Simulation summary

O vacancy with added H near the interface of SiO2 on the polar faces of GaN, GaN(0001)/a-SiO2, Ga face, interface 1, distance 0.7 Å into a-SiO2 by HISS (remark: one site in one model; a metastable level in HSE06; the same calculation in HSE06 missed its lab check) => (+1/0) charge transition level above the VBM of GaN 3.31 eV
B3 aluminum antimonide, substitutional hydrogen on the antimony site, q = -2, H displaced from the lattice site on relaxation, similar to a vacancy–interstitial complex, without phonon–carrier scattering by HSE06 (partly with r2SCAN force constants) + T-matrix and Boltzmann transport (remark: the same calculation in r2SCAN missed its lab check on dopants that give free carriers; the defect's scattering is probably a little low; rough, as it's largely extrapolated to long waves; from a small supercell, whose images affect the defect strongly; rough, as an atom is too loosely held to be harmonic) => lattice thermal conductivity at 300 K for a defect concentration of 1 × 10²¹ cm⁻³ 1.56 W/(m·K)